Computed values

We ran DFT-LDA on the layered Ruddlesden-Popper perovskite Ba4Ti3O10 (stress-free, space group Fmm2, the ideal Ruddlesden-Popper cell's axes a ≤ b, single domain at 0 K and fixed strain) (remark: the same calculation in r2SCAN+rVV10 missed its lab check; seems to include a switch that may be irreversible; the cell is polar, so this may be a frozen ferroelectric's response) and found that its effective k value along b over ±1 MV/cm is 203, its field-induced polarization at 1 MV/cm along the b axis, for the stiffer field polarity is 6.55 μC/cm2, its volumetric capacitive energy density at 1 MV cm⁻¹ along b, for the field sign giving the smaller induced polarization is 2.79 J/cm³, its induced polarization along b at 1 MV/cm for the field polarity with the larger response is 29.16 μC/cm2 and its energy-storage density W at E = 1 MV/cm (E ∥ b, softer polarity) is 3.17 J/cm³.

We ran LAK ΔSCF on r2SCAN geometries on an O atom (neighbours In at 2.16 Å (which has 5 O), In at 2.21 Å (6 O), In at 2.22 Å (6 O), In at 2.31 Å (5 O)) in amorphous In-Ga-O with In:Ga = 2:1 (non-defective cell, melt-quench realization 3) (remark: not checked against measurements; a learned potential made the glass) and found that its XPS chemical shift ΔEb of the O 1s level relative to its mean in the defect-free film is -0.09 eV.

When a Ga atom (neighbours O at 1.78, 1.81 and 1.90 Å; H at 1.67 Å; nearest metal Ga at 3.09 Å; 1.67 Å from the defect) at an O vacancy holding one H (charge +1; as H on metal; the missing O was bonded to 2 In and 1 Ga; nearest metals Ga at 1.9 Å, In at 1.9 Å, In at 2.5 Å, Ga at 2.9 Å and Zn at 3.0 Å) in non-crystalline In–Ga–Zn oxide with [In]:[Ga]:[Zn] = 2:3:1 is calculated with r²SCAN (remark: not checked against measurements; a learned potential made the glass; without the cell's charged background, about 0.2 eV higher per unit of positive charge; with the core hole its sign may differ), the initial-state contribution to the Ga 1s binding energy shift from the average over Ga atoms in the defect-free film is 0.71 eV and the initial-state chemical shift of the Ga 1s XPS binding energy from the same atom's defect-free value is 0.84 eV.

When the reaction W(CH3)6(g) + 12 N2O(g) → W(s) + 6 CO2(g) + 9 H2(g) + 12 N2(g) is calculated with RPBE//rev-vdW-DF2 (remark: this method missed its lab check, putting depositions too far uphill), the electronic energy change of the reaction, ΔE is -28.76 eV, the Gibbs free energy change at 200 °C for gaseous reactants and products each at 1 bar is -39.40 eV, the Gibbs free energy change at 300 °C for gaseous reactants and products each at 1 bar is -41.20 eV and the Gibbs free energy change at 400 °C for gaseous reactants and products each at 1 bar is -43.04 eV.